DFT results

GdPdBi intermetallic (space group F$\bar{4}$3m) by LAK -> bulk elastic modulus 70 GPa
tetragonal TlInSe2 (space group I4/mcm) by r2SCAN+rVV10 -> bulk elastic modulus 32 GPa